heterostructure of SiO2 on 4H-SiC with (11-20) substrate orientation, C atom (bonded to 1 H at 1.09 Å and 3 Si at 1.85 to 1.88 Å; bonded to the added H; 2.2 Å into the 4H-SiC from the interface) at a Si vacancy with added 2 H (charge -1; spin moment 1 μB; 2.1 Å into the 4H-SiC from the interface) in a stack
functional: PBEsol ΔSCF on HSE06 geometries
remark: atoms' shifts narrowly missed their lab check; one small model of the interface; the mean of any spin-split line
core-level C 1s binding-energy shift (relative to the mean line inside the 4H-SiC without the defect): -0.52 eV

hydroxylated (0001) surface of α-Al2O3 with a bridging OH density of 15.3 nm⁻², C atom (bonded to 2 H, O and C; one of 5 alike) of intact adsorbed Ta(OEt)5, at a coverage of 0.73/nm²
functional: HSE06 ΔSCF on r2SCAN+rVV10 geometries
remark: not checked against measurements
core-level C 1s binding-energy shift (relative to C bonded to 2 H, O and C in gaseous Ta(OEt)5): -0.98 eV

dried amorphous SiO2 surface with strained, exposed Si and a free OH density of 1.4 nm⁻², C atom (bonded to 3 H and O; C-O 1.44 Å; one of 2 alike) of intact adsorbed SiPh(OMe)3, at a coverage of 0.69/nm²
functional: r2SCAN ΔSCF on r2SCAN+rVV10 geometries
remark: not checked against measurements; one small patch, and a learned potential made the glass; the surface is metastable, as it has a lower form; at best metastable, as a reacted form is lower
core-level C 1s binding-energy shift (relative to C bonded to 3 H and O in gaseous SiPh(OMe)3): 0.20 eV
initial-state part of the C 1s shift (relative to C bonded to 3 H and O in gaseous SiPh(OMe)3): 1.15 eV
final-state (screening) part of the C 1s shift (relative to C bonded to 3 H and O in gaseous SiPh(OMe)3): -0.95 eV

bare Ir(111) surface, C atom (in C4H13NSi2; bonded to 3 H and Si; one of 4 alike) of reacted SiMe3(NHSiMe3) (split into C4H13NSi2 (on Ir) and 2 × CH3 (on Ir)), at a coverage of 0.98/nm²
functional: r2SCAN ΔSCF on r2SCAN+rVV10 geometries
remark: not checked against measurements; other products may be lower; a charge-transfer final state, so the main line may lie higher
core-level C 1s binding-energy shift (relative to C bonded to 3 H and Si in gaseous SiMe3(NHSiMe3), after adding the adsorbate-free surface's work function): 0.00 eV

bare monoclinic ZrO2(-111), C atom (in C9H21O3Ti; bonded to 3 H and C; one of 6 alike) of reacted Ti(OiPr)4 (split into C9H21O3Ti (on O and Zr) and C3H7O (on Zr)), coverage 0.56 per nm²
functional: PBEsol ΔSCF on r2SCAN+rVV10 geometries
remark: not checked against measurements; other products may be lower
core-level C 1s binding-energy shift (relative to C bonded to 3 H and C in gaseous Ti(OiPr)4): -0.14 eV

fluorinated wurtzite ZnO(0001), with 5.6 bridging F per nm², C atom (in C3H9Si; bonded to 3 H and Si; one of 3 alike) of reacted SiMe3Cl (split into C3H9FSi (with F from the slab, with no bond to the surface) and Cl (on Zn)), coverage 0.92 per nm²
functional: HSE06 ΔSCF on r2SCAN+rVV10 geometries
remark: not checked against measurements; the slab has an unscreened polarization field; other products may be lower
core-level C 1s binding-energy shift (relative to C bonded to 3 H and Si in gaseous SiMe3Cl): -0.20 eV

amorphous HfO2 with 6.7 F per nm², C atom (bonded to 2 H, C and S) of intact adsorbed EtSH, coverage 0.84 per nm²
functional: HSE06 ΔSCF on r2SCAN+rVV10 geometries
remark: not checked against measurements; one small patch, and a learned potential made the glass; the surface is metastable, as it has a lower form
core-level C 1s binding-energy shift (relative to C bonded to 2 H, C and S in gaseous EtSH): -0.03 eV

Si0.5Ge0.5(100)-(2×1) slab whose dimer atoms each carry one H, C atom (in C2H2; bonded to H and C, and to Ge of the surface) of reacted C2H2 (inserted into a surface Ge-Si bond), at a coverage of 0.82/nm²
functional: PBEsol ΔSCF on r2SCAN+rVV10 geometries
remark: not checked against measurements; one random arrangement of the alloy; other products may be lower; less sure, as electrons probably drifted into a level that the hole pulls down
core-level C 1s binding-energy shift (relative to C bonded to H and C in gaseous C2H2): -2.90 eV